Computed values

LiHgI3 in #12; DFT-PBEsol; transverse sound velocity vt of the polycrystalline aggregate: 1.099 km/s; Debye temperature from elastic constants: 112.5 K
Zn3TeS2 in #24; DFT-PBEsol; transverse sound velocity vt of the polycrystalline aggregate: 2.494 km/s; Debye temperature from elastic constants: 307.1 K
ordered CaSn0.5Ge0.5Te2 in #10; DFT-PBEsol; transverse sound velocity vt of the polycrystalline aggregate: 2.231 km/s; Debye temperature from elastic constants: 236.8 K
BaAl2Te4 in #66; DFT-PBEsol; transverse sound velocity vt of the polycrystalline aggregate: 1.744 km/s; Debye temperature from elastic constants: 177.7 K
MnFe3 in Pm-3m; MEAM (force field); transverse sound velocity vt of the polycrystalline aggregate: 2.445 km/s; Debye temperature from elastic constants: 359.4 K
VWIrNi in Pmmm; DFT-HSE06; transverse sound velocity vt of the polycrystalline aggregate: 3.069 km/s; Debye temperature from elastic constants: 431.9 K
Hf3VC4 in #221; PET-MAD-S 1.6 (machine-learned potential); transverse sound velocity vt of the polycrystalline aggregate: 3.934 km/s; Debye temperature from elastic constants: 570.0 K
YAgSe2 in #12; DFT-PBEsol; transverse sound velocity vt of the polycrystalline aggregate: 1.833 km/s; Debye temperature from elastic constants: 209.4 K